At the r2SCAN+rVV10 level, amorphous AsTeSe (atomic ratio As:Te:Se = 31:50:19) (remark: a learned potential made the glass; this method failed its lab check; its conductivities tend to be low) shows a Allen-Feldman thermal conductivity at 300 K of 0.133 W/(m K) and a thermal diffusivity at 300 K of 0.108 mm²/s.
At the r2SCAN+rVV10 level, amorphous In29.2Ga10.8O60 (remark: a learned potential made the glass; this method failed its lab check; its conductivities tend to be low) shows a Allen-Feldman thermal conductivity at 300 K of 0.762 W/(m K) and a thermal diffusivity at 300 K of 0.308 mm²/s.
According to r2SCAN+rVV10, amorphous silicon lanthanum oxynitride (Si0.66La0.34O1.447N0.255) (remark: a learned potential made the glass; this method failed its lab check; its conductivities tend to be low) has a Allen-Feldman thermal conductivity at 300 K of 0.686 W/(m K) and a thermal diffusivity at 300 K of 0.347 mm²/s.
According to r2SCAN+rVV10, amorphous SiB0.234C0.065 (mass density 2.479 g cm⁻³) (remark: a learned potential made the glass; this method failed its lab check; its conductivities tend to be low) has a Allen-Feldman thermal conductivity at 300 K of 0.754 W/(m K) and a thermal diffusivity at 300 K of 0.392 mm²/s.
At the r2SCAN+rVV10 level, amorphous Sn71Ge15Ga14 oxide (remark: a learned potential made the glass; this method failed its lab check; its conductivities tend to be low) shows a Allen-Feldman thermal conductivity at 300 K of 0.763 W/(m K) and a thermal diffusivity at 300 K of 0.315 mm²/s.
According to r2SCAN+rVV10, amorphous In48Ga28Zn24 oxide (remark: a learned potential made the glass; this method failed its lab check; its conductivities tend to be low) has a Allen-Feldman thermal conductivity at 300 K of 0.784 W/(m K) and a thermal diffusivity at 300 K of 0.306 mm²/s.
At the r2SCAN+rVV10 level, amorphous Zn25.7In19.4O54.9 (remark: a learned potential made the glass; this method failed its lab check; its conductivities tend to be low) shows a Allen-Feldman thermal conductivity at 300 K of 0.783 W/(m K) and a thermal diffusivity at 300 K of 0.298 mm²/s.
According to r2SCAN+rVV10, amorphous In13.6Mg9.9Sn7W6.3O63.2 (remark: a learned potential made the glass; this method failed its lab check; its conductivities tend to be low) has a Allen-Feldman thermal conductivity at 300 K of 0.731 W/(m K) and a thermal diffusivity at 300 K of 0.296 mm²/s.
According to r2SCAN+rVV10, amorphous Si72Ca17Y11 oxynitride with 39% N (remark: a learned potential made the glass; this method failed its lab check; its conductivities tend to be low) has a Allen-Feldman thermal conductivity at 300 K of 0.881 W/(m K) and a thermal diffusivity at 300 K of 0.436 mm²/s.
At the r2SCAN+rVV10 level, amorphous SnSbSe (atomic ratio Sn:Sb:Se = 8:27:65) (remark: a learned potential made the glass; this method failed its lab check; its conductivities tend to be low) shows a Allen-Feldman thermal conductivity at 300 K of 0.172 W/(m K) and a thermal diffusivity at 300 K of 0.130 mm²/s.
According to r2SCAN+rVV10, amorphous Bi17.2Ti10.9Nb7O65 (remark: a learned potential made the glass; this method failed its lab check; its conductivities tend to be low) has a Allen-Feldman thermal conductivity at 300 K of 0.675 W/(m K) and a thermal diffusivity at 300 K of 0.300 mm²/s.
At the r2SCAN+rVV10 level, amorphous GeSeS (atomic ratio Ge:Se:S = 28:16:56) (remark: a learned potential made the glass; this method failed its lab check; its conductivities tend to be low) shows a Allen-Feldman thermal conductivity at 300 K of 0.168 W/(m K) and a thermal diffusivity at 300 K of 0.134 mm²/s.
At the r2SCAN+rVV10 level, amorphous Y24.4Sc8.1Zr3.5Hf2.7O61.2 (remark: a learned potential made the glass; this method failed its lab check; its conductivities tend to be low) shows a Allen-Feldman thermal conductivity at 300 K of 0.946 W/(m K) and a thermal diffusivity at 300 K of 0.395 mm²/s.
According to r2SCAN+rVV10, amorphous Si23.8Al7.9Ca4.3O63.9 (remark: a learned potential made the glass; the cells have voids; this method failed its lab check; its conductivities tend to be low) has a Allen-Feldman thermal conductivity at 300 K of 0.899 W/(m K) and a thermal diffusivity at 300 K of 0.490 mm²/s.
According to r2SCAN+rVV10, amorphous SiC0.695 (mass density 2.474 g cm⁻³) (remark: a learned potential made the glass; this method failed its lab check; its conductivities tend to be low) has a Allen-Feldman thermal conductivity at 300 K of 0.953 W/(m K) and a thermal diffusivity at 300 K of 0.508 mm²/s.
According to r2SCAN+rVV10, amorphous SiAsTeS (atomic ratio Si:As:Te:S = 6:27:49:18) (remark: a learned potential made the glass; this method failed its lab check; its conductivities tend to be low) has a Allen-Feldman thermal conductivity at 300 K of 0.134 W/(m K) and a thermal diffusivity at 300 K of 0.108 mm²/s.
At the r2SCAN+rVV10 level, amorphous Al30.1Hf6.7Sr2.3O60.9 (remark: a learned potential made the glass; this method failed its lab check; its conductivities tend to be low) shows a Allen-Feldman thermal conductivity at 300 K of 1.08 W/(m K) and a thermal diffusivity at 300 K of 0.441 mm²/s.
According to r2SCAN+rVV10, amorphous AsTe (atomic ratio As:Te = 24:76) (remark: a learned potential made the glass; this method failed its lab check; its conductivities tend to be low) has a Allen-Feldman thermal conductivity at 300 K of 0.132 W/(m K) and a thermal diffusivity at 300 K of 0.113 mm²/s.
At the r2SCAN+rVV10 level, amorphous SiC0.356N0.867 (mass density 2.666 g cm⁻³) (remark: a learned potential made the glass; this method failed its lab check; its conductivities tend to be low) shows a Allen-Feldman thermal conductivity at 300 K of 1.28 W/(m K) and a thermal diffusivity at 300 K of 0.657 mm²/s.
According to r2SCAN+rVV10, amorphous SiCN:H (29 at.% Si, 32 at.% C, 26 at.% N and 13 at.% H, mass density 2.337 g cm⁻³) (remark: a learned potential made the glass; this method failed its lab check; its conductivities tend to be low) has a Allen-Feldman thermal conductivity at 300 K of 1.03 W/(m K) and a thermal diffusivity at 300 K of 0.558 mm²/s.
According to r2SCAN+rVV10, amorphous SnSbSe (atomic ratio Sn:Sb:Se = 7:55:38) (remark: a learned potential made the glass; this method failed its lab check; its conductivities tend to be low) has a Allen-Feldman thermal conductivity at 300 K of 0.184 W/(m K) and a thermal diffusivity at 300 K of 0.139 mm²/s.
At the r2SCAN+rVV10 level, amorphous GeSbSe (atomic ratio Ge:Sb:Se = 18:17:65) (remark: a learned potential made the glass; this method failed its lab check; its conductivities tend to be low) shows a Allen-Feldman thermal conductivity at 300 K of 0.147 W/(m K) and a thermal diffusivity at 300 K of 0.114 mm²/s.
At the r2SCAN+rVV10 level, amorphous GeSbTe (atomic ratio Ge:Sb:Te = 36:34:30) (remark: a learned potential made the glass; this method failed its lab check; its conductivities tend to be low) shows a Allen-Feldman thermal conductivity at 300 K of 0.170 W/(m K) and a thermal diffusivity at 300 K of 0.130 mm²/s.
At the r2SCAN+rVV10 level, amorphous C56H44 at 1.779 g/cm³ (remark: a learned potential made the glass; this method failed its lab check; its conductivities tend to be low) shows a Allen-Feldman thermal conductivity at 300 K of 0.915 W/(m K) and a thermal diffusivity at 300 K of 0.501 mm²/s.
At the r2SCAN+rVV10 level, amorphous Ti75Bi25 oxide (remark: a learned potential made the glass; this method failed its lab check; its conductivities tend to be low) shows a Allen-Feldman thermal conductivity at 300 K of 0.944 W/(m K) and a thermal diffusivity at 300 K of 0.378 mm²/s.
At the r2SCAN+rVV10 level, amorphous Al30.8Y9.2O60 (remark: a learned potential made the glass; this method failed its lab check; its conductivities tend to be low) shows a Allen-Feldman thermal conductivity at 300 K of 1.16 W/(m K) and a thermal diffusivity at 300 K of 0.491 mm²/s.
According to r2SCAN+rVV10, amorphous Bi13.9Al7.5W3.6Te10.7O64.3 (remark: a learned potential made the glass; this method failed its lab check; its conductivities tend to be low) has a Allen-Feldman thermal conductivity at 300 K of 0.470 W/(m K) and a thermal diffusivity at 300 K of 0.230 mm²/s.
At the r2SCAN+rVV10 level, amorphous Hf13.6La11.4Al9.2Zr2.6O63.2 (remark: a learned potential made the glass; this method failed its lab check; its conductivities tend to be low) shows a Allen-Feldman thermal conductivity at 300 K of 0.771 W/(m K) and a thermal diffusivity at 300 K of 0.333 mm²/s.
At the r2SCAN+rVV10 level, amorphous As30Te59Se11 (remark: a learned potential made the glass; this method failed its lab check; its conductivities tend to be low) shows a Allen-Feldman thermal conductivity at 300 K of 0.130 W/(m K) and a thermal diffusivity at 300 K of 0.107 mm²/s.
At the r2SCAN+rVV10 level, amorphous GeAsTeSe (atomic ratio Ge:As:Te:Se = 23:18:18:41) (remark: a learned potential made the glass; this method failed its lab check; its conductivities tend to be low) shows a Allen-Feldman thermal conductivity at 300 K of 0.137 W/(m K) and a thermal diffusivity at 300 K of 0.106 mm²/s.
At the r2SCAN+rVV10 level, amorphous Hf23La16O43.3N17.7 (remark: a learned potential made the glass; this method failed its lab check; its conductivities tend to be low) shows a Allen-Feldman thermal conductivity at 300 K of 0.727 W/(m K) and a thermal diffusivity at 300 K of 0.329 mm²/s.
According to r2SCAN+rVV10, amorphous Sb31As12Se52Te5 (remark: a learned potential made the glass; this method failed its lab check; its conductivities tend to be low) has a Allen-Feldman thermal conductivity at 300 K of 0.163 W/(m K) and a thermal diffusivity at 300 K of 0.125 mm²/s.